Simulation summary

When LaPt2AuSi (P4/nmm) is calculated with r²SCAN, the bandwidth of hyperbolic dispersion is 0.00 eV and the mean imaginary part of the interband dielectric function from 800 to 2500 nm is 30.
We ran r²SCAN on orthorhombic AgMg4Ba (Pmma) and found that its bandwidth of hyperbolic dispersion is 0.00 eV and its mean imaginary part of the interband dielectric function from 800 to 2500 nm is 36.
We ran r²SCAN on orthorhombic Sn2Ga2Sc5 (Cmce) and found that its bandwidth of hyperbolic dispersion is 0.00 eV and its mean imaginary part of the interband dielectric function from 800 to 2500 nm is 37.
When hexagonal Ag4PdSr (P-6m2) is calculated with r²SCAN, the bandwidth of hyperbolic dispersion is 0.00 eV and the mean imaginary part of the interband dielectric function from 800 to 2500 nm is 24.